AsPTe3 [C2/m], freestanding sheet, layer count 3 | PBE+D3(BJ) | IP: 4.43 eV
NaRbHI [P4mm], (110) surface, film thickness 12.3 Å | PBE+D3(BJ) | IP: 4.69 eV
aluminium nitride (AlN), (10-10) surface, film thickness 13.5 Å | PBEsol | IP: 5.73 eV [lab value: AlN (P63mc): ionisation energy 9.5 eV (air-exposed epitaxial film, unchanged after sputter and anneal, synchrotron ARUPS)]
rhombohedral germanium(II) telluride, (11-20) surface, film thickness 4.2 Å | LDA | IP: 4.63 eV
SrCuP [P63/mmc], (11-20) surface, 6.2 Å film | r2SCAN | IP: 3.80 eV
Ca2BaS3 [P-3m1], (11-20) surface, film thickness 8.3 Å | PBE+D3(BJ) | IP: 4.25 eV
ordered InSe0.5S0.5 [Pmn21], (100) surface, film thickness 4.1 Å | PBE | IP: 5.60 eV
Li3Cl2I [I4/mmm], (110) surface, film thickness 13.7 Å | PBEsol | IP: 6.17 eV
ordered Mg0.25Zn0.75S0.5Se0.5 [P3m1], (11-20) surface, film thickness 10.0 Å | PBE0@PBE | IP: 6.96 eV
ordered Zr0.5Ti0.5O2 [Pc], (010) surface, film thickness 14.9 Å | HSE06 | IP: 8.20 eV
ordered Ga0.4Al0.6P0.6As0.4 [Imm2], (100) surface, film thickness 5.9 Å | PBE | IP: 5.45 eV
PAsO4, freestanding sheet | HSE06@PBE | IP: 9.97 eV